Q: What does r2SCAN meta-GGA give for Cu impurity in MoC in P-6m2, #187 (chemical potentials bounded by the elemental phases or spontaneous vacancy formation, competing compounds not considered) (remark: this method missed its lab check)?
A: The equilibrium activation energy for diffusion by the Mo vacancy mechanism, relative to its most stable site (Mo-rich limit) is 8.13 eV, the equilibrium activation energy for diffusion by the C vacancy mechanism, relative to its most stable site (Mo-rich limit) is 4.43 eV, the equilibrium activation energy for diffusion by the Mo vacancy mechanism, relative to its most stable site (C-rich limit) is 7.70 eV and the equilibrium activation energy for diffusion by the C vacancy mechanism, relative to its most stable site (C-rich limit) is 5.72 eV.

Q: What does PBEsol on r²SCAN geometries give for Cu impurity in Mo2N in I4_1/amd, #141 (chemical potentials bounded by the elemental phases or spontaneous vacancy formation, competing compounds not considered) (remark: the same calculation in r2SCAN missed its lab check; the host's order may not be its lowest; the perfect host can distort, which makes this less sure; may not be converged with the cell's size; this route is in doubt)?
A: The equilibrium activation energy for diffusion by the Mo vacancy mechanism, relative to its most stable site (Mo-rich limit) is 3.24 eV and the equilibrium activation energy for diffusion by the Mo vacancy mechanism, relative to its most stable site (N-rich limit) is 2.95 eV.

Task: estimate the RPBE on r²SCAN geometries result for dissolved Co in MoP in P-6m2 (rich limits set by the pure elements or spontaneous vacancies, ignoring other compounds) (remark: the same calculation in r2SCAN missed its lab check).
Answer: equilibrium activation energy for diffusion by the Mo vacancy mechanism, relative to its most stable site (Mo-rich limit) 5.59 eV and equilibrium activation energy for diffusion by the Mo vacancy mechanism, relative to its most stable site (P-rich limit) 4.33 eV

Task: estimate the RPBE on r²SCAN geometries result for Al impurity in Mo2C in Pbcn, #60 (chemical potentials bounded by the elemental phases or spontaneous vacancy formation, competing compounds not considered) (remark: the same calculation in r2SCAN missed its lab check).
Answer: equilibrium activation energy for diffusion by the Mo vacancy mechanism, relative to its most stable site (Mo-rich limit) 4.94 eV and equilibrium activation energy for diffusion by the Mo vacancy mechanism, relative to its most stable site (C-rich limit) 4.67 eV

Q: What does optB86b-vdW on r²SCAN geometries give for Si impurity in MoN in Pnma, #62 (chemical potentials bounded by the elemental phases or spontaneous vacancy formation, competing compounds not considered) (remark: the same calculation in r2SCAN missed its lab check; the perfect host can distort, which makes this less sure; may not be converged with the cell's size; this route is in doubt)?
A: The equilibrium activation energy for diffusion by the Mo vacancy mechanism, relative to its most stable site (Mo-rich limit) is 3.25 eV and the equilibrium activation energy for diffusion by the Mo vacancy mechanism, relative to its most stable site (N-rich limit) is 2.17 eV.